DFT results

compound & symmetry & theory & average bond length from Zn to its 13 closest atoms [angstrom] & average bond length from Cd to its 13 closest atoms [angstrom] \\
\hline
Sc2Mn3ZnCd3 & Cm & r2SCAN & 2.951 & 2.977 \\